| Formula | Space group | Functional | Mean distance from the V site to its 5 nearest neighbours [Å] |
|---|---|---|---|
| Ni<sub>3</sub>Pt<sub>4</sub>Si<sub>4</sub>V | #6 | DFT (r2SCAN) | 2.559 |